Formula, Space group, System, Functional, Remark, Result
Cu2MoTe4, I-42m, -, r2SCAN+rVV10, -, C13 11.21 GPa; C33 30.33 GPa; C44 12.57 GPa; polycrystalline Poisson's ratio ν (Hill average) 0.220
C4H12Br4CuN2, "C2/c, No. 15", at 6 GPa, rVV10, -, mean atomic volume 10.0 Å^3/atom
CoPdS2, "P-6m2, No. 187", -, MACE-MPA-0 (machine-learned potential), -, formation energy per atom -0.22 eV/atom
Sr2Cu2CdO2Se2, "I4/mmm, No. 139", -, GAM, -, hole eff. mass (directional harmonic avg.) 0.704 m_0
Ti7P3, P63mc, -, HSE06, -, mean atomic volume 15.0 Å^3/atom
CaPd2SiP, I4mm, +1% uniaxial strain along [100], HSE03, -, calculated band gap 0.00 eV
PdAu2Sn4, "R-3m, No. 166", -, PET-OMat-S (machine-learned potential), -, formation energy per atom -0.25 eV/atom
Sc8BiSbTe6, "Fmm2, No. 42", +1% uniaxial strain along [010], r2SCAN, -, mean atomic volume 26.1 Å^3/atom
Ru7Al, Fm-3m, -, optB86b-vdW, -, mean atomic volume 13.7 Å^3/atom
RhCo3, "P-6m2, No. 187", +0.5% uniaxial strain along [0001], LDA, -, density of electronic states g(E) within roughly 0.2 eV on either side of the Fermi level 1.303 states/eV per atom; avg. Fermi velocity vF 2.603 10⁵ m/s; degree of spin polarisation around EF -5.11 %; maximum local spin moment 1.644 Bohr magnetons
KBaBi, "P-62m, No. 189", -, PBEsol, -, mean atomic volume 41.4 Å^3/atom
Ga2GeO, "I-42d, No. 122", -, r2SCAN, -, formation energy per atom -0.63 eV/atom
Zr5SSe9, "P3m1, No. 156", -2% biaxial strain in the (0001) plane, HSEsol, -, calculated band gap 0.60 eV
Au3Mg4, "I4/mmm, No. 139", +2.4% biaxial strain in the (110) plane, PET-OMat-S (machine-learned potential), -, E(ε) − E(0) 8.556 meV atom⁻¹; average of the two in-plane principal stresses (tension taken as positive) 2.854 GPa
ScTa2Ga4, I4/mmm, -, MS-PBEl, doubtful: it includes the strain energy of another functional's geometry, formation energy per atom -0.42 eV/atom
AuInGeSe2S2, "C2, No. 5", +0.8% uniaxial strain along [100], PBEsol, -, calculated band gap 0.68 eV